Simulation summary

| Formula | Case | Method | Remark | Result |
|---|---|---|---|---|
| a-InGaZnO4 (low density, 5.53 g/cc) | O atom (bonded to 1 In, 1 Ga and 2 Zn; 3.81 Å from the defect) at interstitial H (charge -1; as a hydroxyl; nearest metals Zn at 2.4 Å, Zn at 2.5 Å, Zn at 2.7 Å, In at 3.2 Å and Ga at 3.3 Å) | HSE06 on r2SCAN geometries | such values missed their lab check; a learned potential made the glass; it may ionize in a larger cell; metals trap two of the electrons, and in HSE06 such forms are almost never as stable as charge +1; includes a lasting rearrangement of the glass | nuclear quadrupole coupling constant C_Q of ¹⁷O -2.64 MHz |
| amorphous In-Ga-Zn oxide (In:Ga:Zn = 4:1:1) | O atom (of a hydroxyl; neighbours Ga at 1.85 Å (which has 4 O), In at 2.16 Å (4 O); H at 1.007 Å; 1.01 Å from the defect) at an O vacancy holding two H (charge +2; as one H on metal and a hydroxyl; the missing O was bonded to 2 In, 1 Ga and 1 Zn; nearest metals In at 1.6 Å, Ga at 2.4 Å, In at 2.5 Å, Zn at 2.8 Å and In at 3.7 Å) | HSE06 on r2SCAN geometries | such values missed their lab check; a learned potential made the glass | nuclear quadrupole coupling constant C_Q of ¹⁷O 5.63 MHz; EFG asymmetry parameter η 0.59 |
| amorphous In-Ga-Zn oxide (In:Ga:Zn = 3:1:2) | O atom (bonded to 1 In and 3 Zn; to 1 In and 4 Zn without the defect; 2.86 Å from the defect) at an O vacancy (charge 0; the missing O was bonded to 2 In, 1 Ga and 1 Zn; nearest metals In at 1.5 Å, In at 1.7 Å, Ga at 2.3 Å, Zn at 2.9 Å and Ga at 3.4 Å) | r²SCAN | such values missed their lab check; a learned potential made the glass; includes a lasting rearrangement of the glass | nuclear quadrupole coupling constant C_Q of ¹⁷O -1.38 MHz; EFG asymmetry parameter η 0.43 |
| a-InGaZnO (In:Ga:Zn = 1:3:6) | O atom (bonded to 1 In, 2 Ga and 1 Zn; 3.65 Å from the defect) at an O vacancy (charge +2; the missing O was bonded to 1 Ga and 3 Zn; nearest metals Zn at 2.1 Å, Zn at 2.4 Å, Ga at 2.5 Å, Ga at 2.9 Å and Zn at 3.2 Å) | LAK on r2SCAN geometries | such values missed their lab check; a learned potential made the glass; the structure isn't a minimum in HSE06; includes a lasting rearrangement of the glass | nuclear quadrupole coupling constant C_Q of ¹⁷O -3.37 MHz |
| a-InGaZnO (In:Ga:Zn = 2:1:2) | O atom (bonded to 3 Zn at 1.90 to 1.94 Å), pristine, quenched model 3 | LAK on r2SCAN geometries | such values missed their lab check; a learned potential made the glass | nuclear quadrupole coupling constant C_Q of ¹⁷O 2.62 MHz |
| amorphous In-Ga oxide (In:Ga = 3:1) | O atom (bonded to 2 In and 1 Ga; to 4 In without the defect; 2.30 Å from the defect) at an O vacancy holding one H (charge -1; as H on metal; the missing O was bonded to 4 In; nearest metals Ga at 1.6 Å, In at 2.2 Å, In at 2.3 Å, In at 2.6 Å and In at 3.7 Å) | HSE06 on r2SCAN geometries | such values missed their lab check; a learned potential made the glass; it may ionize in a larger cell; metals trap two of the electrons, and in HSE06 such forms are almost never as stable as charge +1 | nuclear quadrupole coupling constant C_Q of ¹⁷O 3.10 MHz |
| a-InGaZnO (In:Ga:Zn = 10:1:1) | O atom (bonded to 3 In at 2.06 to 2.09 Å), pristine, quenched model 3 | r2SCAN with semicore states | such values missed their lab check; a learned potential made the glass | nuclear quadrupole coupling constant C_Q of ¹⁷O 4.73 MHz |
| amorphous Ga-Zn oxide (Ga:Zn = 5:1) | O atom (bonded to 3 Ga at 1.83 to 2.00 Å), defect-free, quenched sample 1 | r²SCAN | such values missed their lab check; a learned potential made the glass | nuclear quadrupole coupling constant C_Q of ¹⁷O 3.72 MHz; EFG asymmetry parameter η 0.73 |
| amorphous In-Ga-Zn oxide (In:Ga:Zn = 2:3:1) | O atom (bonded to 2 Ga and 1 Zn; to 2 Ga and 2 Zn without the defect; 2.59 Å from the defect) at interstitial H (charge -1; as H on metal; nearest metals Zn at 1.6 Å, Ga at 2.6 Å, Ga at 2.7 Å, Ga at 3.1 Å and Ga at 3.1 Å) | LAK on r2SCAN geometries | such values missed their lab check; a learned potential made the glass; usually not the lowest form at this charge | nuclear quadrupole coupling constant C_Q of ¹⁷O 4.68 MHz |
| a-GaZnO (Ga:Zn = 1:5) | O atom (bonded to 1 Ga and 2 Zn; 2.83 Å from the defect) at an O vacancy holding one H (charge +1; as H on metal; the missing O was bonded to 1 Ga and 3 Zn; nearest metals Zn at 1.5 Å, Zn at 2.1 Å, Zn at 2.1 Å, Ga at 2.4 Å and Zn at 3.4 Å) | HSE06 on r2SCAN geometries | such values missed their lab check; a learned potential made the glass | nuclear quadrupole coupling constant C_Q of ¹⁷O 4.10 MHz |
| a-InGaZnO (In:Ga:Zn = 1:3:2) | O atom (bonded to 1 In, 1 Ga and 2 Zn; 3.06 Å from the defect) at interstitial H (charge +1; as a hydroxyl; nearest metals Zn at 2.4 Å, In at 2.5 Å, In at 2.8 Å, Ga at 2.9 Å and Zn at 2.9 Å) | r²SCAN | such values missed their lab check; a learned potential made the glass | nuclear quadrupole coupling constant C_Q of ¹⁷O 1.33 MHz; EFG asymmetry parameter η 0.79 |
| amorphous In-Ga-Zn oxide (In:Ga:Zn = 1:1:2) | O atom (bonded to 1 In, 1 Ga and 2 Zn; 2.93 Å from the defect) at an O vacancy (charge 0; the missing O was bonded to 1 In, 1 Ga and 2 Zn; nearest metals Zn at 1.8 Å, Ga at 2.1 Å, In at 2.5 Å, Zn at 2.6 Å and Zn at 2.9 Å) | HSE06 on r2SCAN geometries | such values missed their lab check; a learned potential made the glass | nuclear quadrupole coupling constant C_Q of ¹⁷O -3.62 MHz |
| non-crystalline In2O3 | O atom (bonded to 4 In; 2.95 Å from the defect) (the higher in coupling of 2 such) at interstitial H (charge -1; as H on metal; nearest metals In at 1.8 Å, In at 1.9 Å, In at 2.8 Å, In at 2.9 Å and In at 3.5 Å) | LAK on r2SCAN geometries | such values missed their lab check; a learned potential made the glass; usually not the lowest form at this charge | nuclear quadrupole coupling constant C_Q of ¹⁷O -1.62 MHz |
| a-InGaZnO (In:Ga:Zn = 1:1:4) | O atom (bonded to 1 In and 3 Zn at 1.98 to 2.12 Å), pristine, quenched model 4 | HSE06 on r2SCAN geometries | such values missed their lab check; a learned potential made the glass; the sign means little, as η is near 1 | nuclear quadrupole coupling constant C_Q of ¹⁷O 1.60 MHz |
| a-InZnO (In:Zn = 2:1) | O atom (bonded to 1 In and 2 Zn; to 2 In and 2 Zn without the defect; 3.34 Å from the defect) at an O vacancy (charge +2; the missing O was bonded to 3 In; nearest metals In at 2.2 Å, In at 2.4 Å, In at 2.6 Å, In at 3.2 Å and Zn at 3.3 Å) | HSE06 on r2SCAN geometries | such values missed their lab check; a learned potential made the glass | nuclear quadrupole coupling constant C_Q of ¹⁷O 4.43 MHz |
| amorphous In-Ga-Zn oxide (In:Ga:Zn = 2:1:1) | O atom (bonded to 3 In and 1 Ga; 3.58 Å from the defect) at interstitial H (charge -1; as a hydroxyl; nearest metals In at 2.7 Å, In at 2.8 Å, In at 2.9 Å, Ga at 2.9 Å and Ga at 2.9 Å) | HSE06 on r2SCAN geometries | such values missed their lab check; a learned potential made the glass; metals trap two of the electrons, and in HSE06 such forms are almost never as stable as charge +1; includes a lasting rearrangement of the glass | nuclear quadrupole coupling constant C_Q of ¹⁷O 1.98 MHz |